Computed values

SnMnInTlI6 (R3, No. 146) by hybrid DFT (HSE06) -> maximum spin magnetic moment on a single atom 4.545 μB
FeLuNO (P4/mmm, No. 123), collinear uudd ordering by HISS -> maximum spin magnetic moment on a single atom 3.589 μB
ZnCuP2O7 (C2/c, No. 15) by hybrid DFT (HSE06) -> maximum spin magnetic moment on a single atom 0.801 μB
VInCsCl6 (P312, No. 149), parallel spin alignment by hybrid DFT (HSE06) -> maximum spin magnetic moment on a single atom 2.616 μB
NiMnTe2O8 (P-3m1, No. 164) by DFT (r2SCAN) -> maximum spin magnetic moment on a single atom 2.672 μB
Sn2FeLiO6 (R3, No. 146), spiral order, spins rotating in 120° steps by hybrid DFT (HSE06) -> maximum spin magnetic moment on a single atom 4.193 μB, ΔE vs. the FM-start solution 0.076 meV per Fe atom
MnBr2 (C2/m, No. 12) by EV93 -> maximum spin magnetic moment on a single atom 4.460 μB [experiment: MnBr2 (CdI2 type, P-3m1): ordered moment 5 μB (for Mn)]
VSn2Pt2S10 (P-3m1) by r2SCAN+D3(BJ) -> maximum spin magnetic moment on a single atom 1.395 μB
Fe6Al2O (Fm-3m), spins 120° order by SOGGA -> maximum spin magnetic moment on a single atom 0.958 μB, ΔE vs. the FM-start solution 39.21 meV per Fe atom
LiVC2O6 (R-3) by hybrid DFT (HSE06) -> maximum spin magnetic moment on a single atom 1.698 μB
Mn3MgTe4 (P-43m, No. 215) by DFT (LDA) (remark: not the ground state) -> maximum spin magnetic moment on a single atom 4.320 μB
Cu3SrGe4O12 (Im-3, No. 204), (001)-plane biaxial strain: +2%, cell clamped out of plane by DFT (PBEsol) -> maximum spin magnetic moment on a single atom 0.606 μB, strain energy per atom 11.10 meV atom⁻¹, average in-plane stress (tensile positive) 9.429 GPa
VHfS2Se2 (P-3m1, No. 164) by hybrid DFT (HSE06) -> maximum spin magnetic moment on a single atom 1.383 μB
ErRbS2 (R-3m, No. 166), at 2 gigapascals by PBEsol+SOC -> maximum spin magnetic moment on a single atom 2.621 μB, maximum on-site orbital magnetic moment (absolute value) 4.060 μB
MnHgNa2Cl6 (R3, No. 146), ferromagnetic order by v2-sregTM -> maximum spin magnetic moment on a single atom 4.443 μB
HoSCl (Pmmn, No. 59), at 2 gigapascals by r2SCANh -> maximum spin magnetic moment on a single atom 3.930 μB